1. OII-hafnium(IV) oxide: r²SCAN lowest optical phonon frequency at Γ (imaginary shown as negative) 83.11 cm⁻¹, average high-frequency dielectric constant 5.317, long-wavelength index of refraction (isotropic average) 2.306; vs experiment: HfO2 (phase not stated): electronic permittivity = 4 (from refractive index squared), refractive index = 1.95 (infrared)
2. orthorhombic ordered MgP0.5As1.5 in #36: PBEsol+U calculated band-gap energy 0.57 eV
3. rhombohedral ordered ZnS0.6Se0.2Te0.2 in #160: r²SCAN lowest optical phonon frequency at Γ (imaginary shown as negative) 37.00 cm⁻¹
4. trigonal ordered Hf0.75Ti0.25P in #156: HSE06 formation enthalpy -1.40 eV/atom